Task: estimate the a calculation of effective masses (r2SCAN on HSE06's structure, without spin-orbit coupling) result for Ba1 In2 O6 Po1 (No. 146).
Answer: hole effective mass in the lightest direction 2.38 m0, hole effective mass in the heaviest direction 15.76 m0, VB1–VB2 splitting at the VBM 0.77 eV, minimum vertical separation between the two lowest conduction bands near the CBM (r2SCAN) 1.33 eV and closest approach in energy of the top valence band to the next lower band around the VBM 0.46 eV

Q: What does a calculation of effective masses (r2SCAN on HSE06's structure, without spin-orbit coupling) give for As2 Mg2 Zn1 (No. 156)?
A: The hole effective mass in the lightest direction is 0.15 m0, the hole effective mass in the heaviest direction is 1.35 m0, the VB1–VB2 splitting at the VBM is 0.15 eV, the minimum energy separation to the next conduction band for states near the CBM is 1.10 eV, the closest approach in energy of the top valence band to the next lower band around the VBM is 0.06 eV and the abs(Ec↑ − Ec↓) is 0.00 eV.

Q: What does a calculation of effective masses (r2SCAN on HSE06's structure, without spin-orbit coupling) give for Be1 K4 P2 (No. 166)?
A: The hole effective mass in the lightest direction is 3.51 m0, the hole effective mass in the heaviest direction is 23.71 m0, the VB1–VB2 splitting at the VBM is 0.49 eV, the minimum energy separation to the next conduction band for states near the CBM is 1.73 eV and the closest approach in energy of the top valence band to the next lower band around the VBM is 0.00 eV.

Task: estimate the a calculation of effective masses (r2SCAN on HSE06's structure, without spin-orbit coupling) result for Al1 Sb1 Se1 Zn1 (No. 31).
Answer: hole effective mass in the lightest direction 0.13 m0, hole effective mass in the heaviest direction 11.7 m0, VB1–VB2 splitting at the VBM 1.04 eV, minimum energy separation to the next conduction band for states near the CBM 0.49 eV, closest approach in energy of the top valence band to the next lower band around the VBM 0.47 eV and direction-averaged effective mass of electrons or holes, whichever is heavier (r2SCAN) 0.33 m0